Calculated properties

crystal  symmetry  case  functional  remark  result
Al7BN8  Cm  interstitial tantalum atom, chemically ordered alloy  DD-RSH-CAM  a lower state may be missing; the guest may have taken a host atom's site; this method missed its lab check on levels  zero-phonon line for hole capture in charge state +2 3.09 eV; Franck–Condon shift for hole capture at charge +2 0.73 eV; mean phonon energy ħω for hole capture at q = +2 90 meV; Huang–Rhys factor (lower bound) for hole capture in the +2 charge state 8.1; classical hole capture barrier from the configuration coordinate diagram (initial charge +2) 1.93 eV; peak photon energy emitted if hole capture by the +2 charge state is radiative 2.36 eV
the gas-phase dissociative electron attachment e⁻ + GeCl2(NMe3) → GeCl2⁻ + NMe3  -  -  CCSD(T)//ωB97X-D3(BJ)  not checked against measurements  0 K thermochemical limit for the reaction -0.21 eV
GeTe  R3m  polar rhombohedral structure, in uniaxial strain normal to (11-20), lateral lattice held  HSE06 on r2SCAN geometries  not checked against measurements; in r2SCAN an instability sets in before the peak  σ_ideal (uniaxial strain, est. at r2SCAN ε_peak) 9.30 GPa
pristine aluminum (111) substrate  -  surface Al atom (bonded to 6 Al, and to N of the adsorbate; 0.6 Å above the adsorbate-free surface's top heavy atom; one of 2 alike) beside intact adsorbed Zr(NMe2)4, surface concentration Γ = 0.91 nm⁻²  r2SCAN+rVV10  -  minimum Al–Al bond length 2.84 angstrom; Al-Al bond length (max) 2.91 angstrom; Al(surface)-N(adsorbate) bond distance 1.97 angstrom
Al at the coincidence interface of Ir(111) with Al-terminated α-Al2O3(0001)  -  Γ = 1/0.77 atoms/nm², 3:1 interface supercell, twisted by 30°, Al2O3 lattice strained -1.1% and -1.1%  RPBE  not checked against measurements; an idealized interface, with no sites tried inside the Al2O3; the cell's two interfaces act on each other across the thin layer  minimum segregation energy over all sites, relative to a substitutional site in bulk Ir (negative if bound) -0.95 eV
Si(100)-(2×1), with one H on each dimer atom  -  reaction Si-H* + Ga(NMe2)3 → Si-Ga(NMe2)2* + HNMe2 (ligand exchange on a hydrogen-ended surface), 1.18 nm² cell  rev-vdW-DF2//r2SCAN+rVV10  not checked against measurements  initial-state adsorption energy ΔE_ads (negative if energetically favourable) -0.68 eV; ΔE_rxn (separated reactants → separated products) -0.75 eV; reaction energy ΔE from non-interacting reactants to adsorbed products, desorption not included -1.62 eV; desorption energy of the gas-phase product 0.87 eV
Pt substituted for one Ta atom 0.9 Å beneath the N-terminated (10-11) surface of ε-TaN  -  -  BEEF-vdW on rescaled rev-vdW-DF2 geometries  the same calculation in rev-vdW-DF2 missed its lab check on pure metals; a host atom moved far off its site  energy to replace one tantalum atom with platinum using the elemental solids as reservoirs 1.90 eV; energy change on moving the impurity to this site from an equivalent site 3.3 Å below the surface -1.91 eV
wz-AlN:Zn,Zr with 16.7% Zn and 16.7% Zr as percentages of all cation sites  -  (0001) film biaxially strained by +1%, one Al32Zn8Zr8N48 SQS, P reversal in 48 f.u., lowest path found, path unconstrained  r²SCAN  not checked against measurements  polarization reversal barrier 65.7 meV per formula unit
α-quartz O2Si  P3221  substitutional zirconium impurity at the silicon site next to a substitutional tin impurity at the silicon site, charge +1, spin 1/2, about C1 symmetry, nucleus: O with 1 Si at 1.61 Å and 1 Zr at 1.89 Å, 2.55 Å from the atom with the most spin  r2SCAN on HSE06 geometries  -  oxygen-17 quadrupole coupling constant (QCC) -2.46 MHz; atomic spin population (Voronoi partitioning) 0.043 electrons
SrTiO3 (perovskite, 8 f.u. cell, 3 Nd in place of Sr, 3 Al in place of Ti)  -  single SQS, zero stress, space group P1, pseudocubic axes with a ≤ b ≤ c  GGA-PBEsol  not checked against measurements; omits the quantum motion that keeps real SrTiO3 non-polar; includes local shifts around the defects  mean Ti polar displacement along the a axis 0.002 angstrom; mean Ti polar displacement ⟨ub⟩ 0.006 angstrom; site-averaged Ti polar displacement δc 0.005 angstrom
amorphous InGaZnO4  -  O atom (neighbours Ga at 1.86 Å (which has 4 O), In at 2.06 Å (5 O), In at 2.21 Å (6 O)), defect-free, quenched sample 8, rearranged to a lower form, 1 eV broadening, energy scale calibrated to ZnO's measured peak  r2SCAN with a full core hole  such values missed their lab check; a learned potential made the glass  oxygen K-edge photoabsorption onset (defined by σ reaching 0.25 Mb) 531.38 eV; O K-edge XAS intensity-weighted average energy (IWAE, 528–548 eV) 538.66 eV; O K-edge XAS peak position (1st of 3 peaks) 532.9 eV; photon energy of O K-edge absorption peak 2 of 3 537.9 eV; energy position of peak 3 of 3 in the O K-edge absorption spectrum 546.2 eV
rhombohedral perovskite AlLaO3  -  substitutional niobium impurity at the lanthanum site  DD-RSH-CAM  -  most positive thermodynamically stable charge state 2 e; lowest stable charge state q -1 e